Calculated properties

strontium tantalum nitride SrTa2N4 (Cmcm), conduction-band electrons | HSE06 + spin-orbit coupling | S at carrier concentration 1e+18 cm⁻³ and T = 900 K -541 μV/K | S at carrier concentration 1e+19 cm⁻³ and T = 900 K -351 μV/K | S at carrier concentration 1e+20 cm⁻³ and T = 900 K -168 μV/K
SiNF (Pmn21), hole-type charge carriers | r2SCAN + spin-orbit coupling | S at carrier concentration 1e+18 cm⁻³ and T = 900 K 759 μV/K | S at carrier concentration 1e+19 cm⁻³ and T = 900 K 561 μV/K | S at carrier concentration 1e+20 cm⁻³ and T = 900 K 364 μV/K | S at carrier concentration 1e+21 cm⁻³ and T = 900 K 180 μV/K
magnesite (MgCO3), conduction-band electrons | r2SCAN + spin-orbit coupling | S at carrier concentration 1e+18 cm⁻³ and T = 900 K -727 μV/K | S at carrier concentration 1e+19 cm⁻³ and T = 900 K -528 μV/K | S at carrier concentration 1e+20 cm⁻³ and T = 900 K -332 μV/K | S at carrier concentration 1e+21 cm⁻³ and T = 900 K -151 μV/K
AgSCN (C2/c), electrons | HSE06 + spin-orbit coupling | S at carrier concentration 1e+18 cm⁻³ and T = 900 K -698 μV/K | S at carrier concentration 1e+19 cm⁻³ and T = 900 K -500 μV/K | S at carrier concentration 1e+20 cm⁻³ and T = 900 K -307 μV/K | S at carrier concentration 1e+21 cm⁻³ and T = 900 K -148 μV/K
LaP3O9 (C2221), conduction-band electrons | HSE06 + spin-orbit coupling | S at carrier concentration 1e+18 cm⁻³ and T = 900 K -580 μV/K | S at carrier concentration 1e+19 cm⁻³ and T = 900 K -383 μV/K | S at carrier concentration 1e+20 cm⁻³ and T = 900 K -198 μV/K | S at carrier concentration 1e+21 cm⁻³ and T = 900 K -64 μV/K
SrAl2O4 (P63), electrons | r2SCAN + spin-orbit coupling | S at carrier concentration 1e+18 cm⁻³ and T = 900 K -529 μV/K | S at carrier concentration 1e+19 cm⁻³ and T = 900 K -333 μV/K | S at carrier concentration 1e+20 cm⁻³ and T = 900 K -152 μV/K
zinc vanadium oxide ZnV2O6 (P-1), conduction-band electrons | HSE06 + spin-orbit coupling | S at carrier concentration 1e+18 cm⁻³ and T = 900 K -793 μV/K | S at carrier concentration 1e+19 cm⁻³ and T = 900 K -594 μV/K | S at carrier concentration 1e+20 cm⁻³ and T = 900 K -396 μV/K | S at carrier concentration 1e+21 cm⁻³ and T = 900 K -199 μV/K
aluminum rhodium fluoride AlRhF6 (R-3), conduction-band electrons | r2SCAN + spin-orbit coupling (remark: The electrons are so heavy that they may hop rather than move in bands, which the calculation assumes) | S at carrier concentration 1e+18 cm⁻³ and T = 900 K -875 μV/K | S at carrier concentration 1e+19 cm⁻³ and T = 900 K -676 μV/K | S at carrier concentration 1e+20 cm⁻³ and T = 900 K -478 μV/K | S at carrier concentration 1e+21 cm⁻³ and T = 900 K -278 μV/K
α-BeH2 (Ibam), hole-type charge carriers | r2SCAN + spin-orbit coupling | S at carrier concentration 1e+18 cm⁻³ and T = 900 K 806 μV/K | S at carrier concentration 1e+19 cm⁻³ and T = 900 K 608 μV/K | S at carrier concentration 1e+20 cm⁻³ and T = 900 K 410 μV/K | S at carrier concentration 1e+21 cm⁻³ and T = 900 K 217 μV/K
Al2S3 (I41/amd), holes | HSE06 + spin-orbit coupling | S at carrier concentration 1e+18 cm⁻³ and T = 900 K 698 μV/K | S at carrier concentration 1e+19 cm⁻³ and T = 900 K 499 μV/K | S at carrier concentration 1e+20 cm⁻³ and T = 900 K 299 μV/K | S at carrier concentration 1e+21 cm⁻³ and T = 900 K 89 μV/K
AgCSO3F3 (R-3), conduction-band electrons | r2SCAN + spin-orbit coupling | S at carrier concentration 1e+18 cm⁻³ and T = 900 K -644 μV/K | S at carrier concentration 1e+19 cm⁻³ and T = 900 K -445 μV/K | S at carrier concentration 1e+20 cm⁻³ and T = 900 K -248 μV/K | S at carrier concentration 1e+21 cm⁻³ and T = 900 K -69 μV/K
niobium nickel telluride NbNiTe5 (Cmcm), conduction-band electrons | HSE06 + spin-orbit coupling | S at carrier concentration 1e+18 cm⁻³ and T = 900 K 0 μV/K | S at carrier concentration 1e+19 cm⁻³ and T = 900 K 0 μV/K | S at carrier concentration 1e+20 cm⁻³ and T = 900 K 1 μV/K | S at carrier concentration 1e+21 cm⁻³ and T = 900 K 0 μV/K
tin iridium sulfide SnIrS (P21/c), conduction-band electrons | r2SCAN + spin-orbit coupling (remark: The undoped crystal's own electrons and holes change the coefficient by 10 μV/K or more up to 10¹⁹ per cm³ at 600 K and up to 10²⁰ at 900 K, and the second set's often at heavier doping and lower temperature too. Those values, of which some even have their sign reversed, hang on the gap, and on giving electrons and holes the same relaxation time. r2SCAN usually makes a gap too narrow. HSE06 gives these bands a gap of 0.70 eV) | S at carrier concentration 1e+18 cm⁻³ and T = 900 K 49 μV/K | S at carrier concentration 1e+19 cm⁻³ and T = 900 K -41 μV/K | S at carrier concentration 1e+20 cm⁻³ and T = 900 K -286 μV/K | S at carrier concentration 1e+21 cm⁻³ and T = 900 K -147 μV/K
KSr(CO3)F (P-6m2), conduction-band electrons | HSE06 + spin-orbit coupling | S at carrier concentration 1e+18 cm⁻³ and T = 900 K -573 μV/K | S at carrier concentration 1e+19 cm⁻³ and T = 900 K -375 μV/K | S at carrier concentration 1e+20 cm⁻³ and T = 900 K -188 μV/K
ErHCl (R-3m), conduction-band electrons | DFT-HSE06 | S at carrier concentration 1e+18 cm⁻³ and T = 900 K -33 μV/K | S at carrier concentration 1e+19 cm⁻³ and T = 900 K -33 μV/K | S at carrier concentration 1e+20 cm⁻³ and T = 900 K -36 μV/K | S at carrier concentration 1e+21 cm⁻³ and T = 900 K -49 μV/K
FeGeSe (P21/c), hole-type charge carriers | r2SCAN + spin-orbit coupling (remark: The undoped crystal's own electrons and holes change the coefficient by 10 μV/K or more up to 10²⁰ per cm³ at 600 K and up to 10²⁰ at 900 K, and the second set's often at heavier doping and lower temperature too. Those values, of which some even have their sign reversed, hang on the gap, and on giving electrons and holes the same relaxation time. r2SCAN usually makes a gap too narrow) | S at carrier concentration 1e+18 cm⁻³ and T = 900 K -144 μV/K | S at carrier concentration 1e+19 cm⁻³ and T = 900 K -124 μV/K | S at carrier concentration 1e+20 cm⁻³ and T = 900 K 94 μV/K | S at carrier concentration 1e+21 cm⁻³ and T = 900 K 257 μV/K